Simulation summary

Within DFT-r2SCAN, the Pd$_8$Te (100) surface in I4/mmm, #139 is found to have a work function φ of 4.80 eV.
the Ni$_3$Sn (021) surface in Pmmn, #59 (no spin) was studied in DFT-r2SCAN, where its work function φ equals 4.69 eV.
Within DFT-r2SCAN, the antiperovskite Sr$_3$PbO (210) surface is found to have a work function φ of 2.67 eV.
The (111) surface of LaAg2Sb2 in P4/nmm was studied in r2SCAN+rVV10, where its work function φ equals 3.86 eV.
the Fe$_8$Co$_2$Si (113) surface in C2/m, #12 was studied in DFT-r2SCAN, where its work function φ equals 4.85 eV.
the ScAg$_3$ (001) surface in Pmmn, #59 was studied in DFT-r2SCAN, where its work function φ equals 4.04 eV.
Within DFT-r2SCAN, the TaRu$_2$ (001) surface in Pnma, #62 is found to have a work function φ of 4.43 eV.
the Sc$_3$IrSi$_3$ (201) surface in Pnma, #62 was studied in DFT-r2SCAN, where its work function φ equals 3.72 eV.
the La$_5$IrIn$_2$ (010) surface in Pbam, #55 was studied in r2SCAN+rVV10, where its work function φ equals 2.97 eV.
the Y$_4$PdZn (110) surface in F-43m, #216 was studied in DFT-r2SCAN, where its work function φ equals 3.29 eV.
the BaRhCd (001) surface in C2/m, #12 was studied in DFT-r2SCAN, where its work function φ equals 1.93 eV.
Within DFT-r2SCAN, the U$_2$RuC$_2$ (112) surface in I4/mmm, #139 is found to have a work function φ of 2.69 eV.
The (010) surface of AuGeTe in Pmn21 was studied in r2SCAN+D4, where its work function φ equals 4.72 eV.
the Ni$_4$Zn$_3$Ge (116) surface in I4/mmm, #139 (no spin) was studied in DFT-r2SCAN, where its work function φ equals 4.60 eV.
Within DFT-r2SCAN, the Zr$_5$AlPb$_2$ (001) surface in I4/mcm, #140 is found to have a work function φ of 3.67 eV.
Within DFT-r2SCAN, the YAuIn$_2$ (101) surface in I4/mmm, #139 is found to have a work function φ of 3.70 eV.
Within DFT-r2SCAN, the YTaN$_2$ (014) surface in Pnma, #62 is found to have a work function φ of 3.48 eV.
Within DFT-r2SCAN, the LiV$_2$N$_3$ (001) surface in Cmcm, #63 is found to have a work function φ of 3.92 eV.
Within DFT-r2SCAN, the Zr$_2$AlC MAX phase (10-10) surface is found to have a work function φ of 3.39 eV.
the Pt$_8$In$_2$P (001) surface in P4/mmm, #123 was studied in DFT-r2SCAN, where its work function φ equals 5.43 eV.
the HgCd$_2$ (211) surface in I4/mmm, #139 was studied in DFT-r2SCAN, where its work function φ equals 3.91 eV.
the Li$_2$Pd$_3$B (110) surface in P4$_3$32, #212 was studied in DFT-r2SCAN, where its work function φ equals 3.59 eV.
the SrY$_2$O$_2$ (105) surface in I4/mmm, #139 was studied in DFT-PBEsol, where its work function φ equals 2.87 eV.
Within DFT-r2SCAN, the Ba$_3$Au$_2$Sn$_3$ (010) surface in Cmcm, #63 is found to have a work function φ of 3.08 eV.
The (111) surface of BaAgGa6 in P4/mmm was studied in DFT-r2SCAN, where its work function φ equals 3.68 eV.
Within DFT-r2SCAN, the (210) surface of Cu4TeS3 in Pmn21 is found to have a work function φ of 5.75 eV.
Within DFT-r2SCAN, the Y$_4$Ni$_2$GaGe$_4$ (201) surface in C2/m, #12 (no spin) is found to have a work function φ of 2.93 eV.
the Y$_2$RhSi$_2$ (20-1) surface in C2/m, #12 was studied in DFT-r2SCAN, where its work function φ equals 2.83 eV.
the YMgIn (30-31) surface in P-62m, #189 was studied in DFT-r2SCAN, where its work function φ equals 3.76 eV.
the UIr$_2$Si$_2$ (112) surface in I4/mmm, #139 was studied in DFT-r2SCAN, where its work function φ equals 4.11 eV.
the Sc$_3$Ni$_3$Zn (001) surface in Cmcm, #63 (no spin) was studied in DFT-r2SCAN, where its work function φ equals 3.99 eV.
the YMoN$_2$ (-221) surface in P-1, #2 was studied in DFT-r2SCAN, where its work function φ equals 2.33 eV.